{"compound": "ordered Ba0.5Sr0.5(10-10) slab", "space_group": "P-3m1, trigonal", "system": "3.7 Å film", "method": "HSE06", "theoretical band gap [eV]": 0.00}
{"compound": "GaInPbO4", "space_group": "Imma, orthorhombic", "method": "r²SCAN", "theoretical band gap [eV]": 1.95}
{"compound": "LaZnPS", "space_group": "R-3m", "system": "(11-20) surface, 4.3 Å film", "method": "HSE06", "theoretical band gap [eV]": 2.48}
{"compound": "InGaSSe", "space_group": "P3m1", "system": "sheet, 1 layer", "method": "HISS", "theoretical band gap [eV]": 2.66}